Calculated properties

Calculations on a vanadium atom occupying a hafnium lattice site in monoclinic HfO2 (N↑ − N↓ equivalent to 0 μB at q = +1 and 1 μB at q = 0) with DD-r2SCAN (remark: such values missed their lab check) yield a PL FWHM (0 K, electron capture, initial charge +1) of 0.55 eV.